First-principles data

HCOO adsorbed on the Rh(211) surface with 1.7 preadsorbed EtCp ligands per nm², 1.78 nm² surface supercell
functional: optB88-vdW//rev-vdW-DF2
remark: the same calculation in rev-vdW-DF2 missed its lab check on clean surfaces
energy of formation from H₂O(g), CH₄(g) and H₂(g): 0.39 eV

adsorbed CH₃C(C)(O)O on Ir(100)
functional: r²SCAN+rVV10//rev-vdW-DF2
remark: the same calculation in rev-vdW-DF2 missed its lab check
energy of formation from CH₄(g), H₂O(g) and H₂(g): 3.83 eV